HSE03 predicts that Zn3CdO2S2 (C2) ((001) plane strained biaxially by +3%) has a volume of 17.0 Å³ per atom.
WC+SOC predicts that TaRh2Al (P4/mmm) has a density of states within about 0.2 eV of the Fermi level of 0.515 states/eV per atom and a mean Fermi velocity of 5.769 10⁵ m/s.
r2SCAN predicts that Mg4IrCu3 (P4/mmm) has a density of states within about 0.2 eV of the Fermi level of 0.380 states/eV per atom.
HSE06 gives PdCu2Sn2 (P-6m2) a volume of 18.1 Å³ per atom.
HISS predicts that TiRhCo2 (I4/mmm) (at a pressure of 4.5 GPa) has a volume of 11.7 Å³ per atom.
PET-OMAD-S (machine-learned potential) gives KSrSb (P6_3/mmc) a shear modulus (Hill average) of 17.22 GPa, a Young's modulus (Hill average) of 42.31 GPa, an elastic constant C11 of 51.15 GPa, an elastic constant C12 of 21.49 GPa, an elastic constant C13 of 11.90 GPa and an elastic constant C33 of 43.62 GPa.
PBEsol gives MgSc2Se2Te2 (P1) an energy of formation of -1.08 eV per atom.
vdW-DF-cx predicts that SrRhIrGe2 (I-4m2) (remark: doubtful: it includes the strain energy of another functional's geometry) has an energy of formation of -0.72 eV per atom.